Simulation summary

compound	space group	system	theory	remark	E<sub>surf</sub> [J m-2]
(10-11) Pb<sub>2</sub>FeOsO<sub>6</sub> surface	R3	-	r2SCAN	may be polar	0.78
TiWO4	Cmmm	(130) surface	r2SCAN+rVV10	-	1.44
V2H	C222	(001) surface	PBEsol	-	2.10
(10-13) Sc<sub>4</sub>ZrP<sub>5</sub> surface	P6<sub>3</sub>/mmc	-	r2SCAN	-	2.27
(141) Al<sub>6</sub>Sb<sub>4</sub>Te<sub>3</sub> surface	Imm2	-	r2SCAN+rVV10	perhaps lowered by a distortion	0.73
(10-11) TiWAs<sub>2</sub> surface	P-6m2	-	PBEsol	-	1.99
(013) CdZnSb<sub>4</sub> surface	P2<sub>1</sub>2<sub>1</sub>2<sub>1</sub>	-	r2SCAN	-	0.41
(100) GeSiB<sub>5</sub> surface	C2/m	-	r2SCAN+rVV10	may be polar	2.41
FeF<sub>4</sub> (iron tetrafluoride)	I4<sub>1</sub>md	(111) surface	r2SCAN	may be polar	0.25
(3-1-24) Y<sub>6</sub>Sc<sub>7</sub>Te<sub>8</sub>Se<sub>6</sub> surface	R-3	-	r2SCAN	-	0.48
ScO	Pmmn	(010) surface	r2SCAN	-	1.14
Ca2(O2)F2	P21/m	(10-1) surface	r2SCAN+rVV10	-	0.92
ReB<sub>3</sub> (rhenium triboride)	P-3m1	(10-11) surface	r2SCAN	-	3.06
(10-10) Rb<sub>2</sub>Si<sub>4</sub>O<sub>9</sub> surface	P6<sub>3</sub>/m	-	r2SCAN	-	1.10
Fe9AsTe7	P4mm	(102) surface	r2SCAN	-	0.30
CsHg2AlSe4	P3121	(0001) surface	r2SCAN	perhaps lowered by a distortion	0.37
Mo3Re2C4	R3m	(0001) surface	r2SCAN	-	3.37
(101) RbGaSb<sub>4</sub> surface	Pnma	-	r2SCAN+rVV10	-	0.56
(10-12) LiRh<sub>3</sub>Ge<sub>6</sub> surface	P-3m1	-	r2SCAN	-	0.76
Zr6TaSbO17	Ima2	(811) surface	r2SCAN	-	1.44
(101) AgInGaAsS<sub>2</sub> surface	Imm2	-	r2SCAN	may be polar	0.47
(100) NaAg<sub>3</sub>Bi<sub>2</sub>Ni<sub>4</sub>V<sub>6</sub>O<sub>24</sub> surface	I2<sub>1</sub>2<sub>1</sub>2<sub>1</sub>	-	r2SCAN+U	may be polar	0.85
(101) Mg<sub>4</sub>VO<sub>5</sub> surface	C2/m	-	r2SCAN+U	-	1.14
Sr6La2Al4O15	Cmc21	(021) surface	r2SCAN	-	1.14
(101) Sc<sub>2</sub>Ni<sub>2</sub>GeTe surface	I-42d	non-spin-polarized	r2SCAN	-	1.37
Th<sub>3</sub>P<sub>4</sub> (thorium(IV) phosphide)	I-43d	(611) surface	r2SCAN	may be polar	1.31
HfTiO<sub>4</sub> (hafnium titanate)	P2/c	(111) surface	r2SCAN	-	1.26
(114) BC<sub>2</sub>P surface	I-42d	-	r2SCAN	may be polar	3.07
(0001) LiSc<sub>7</sub>B<sub>8</sub>O<sub>4</sub> surface	P-3m1	-	r2SCAN	-	0.86
IrAlSi6	R-3	(02-21) surface	r2SCAN	-	1.24
(021) AlNbO<sub>3</sub> surface	Pmn2<sub>1</sub>	-	r2SCAN	may be polar	1.78
CsK8Br	I4/mmm	(001) surface, another cut	r2SCAN+rVV10	-	0.15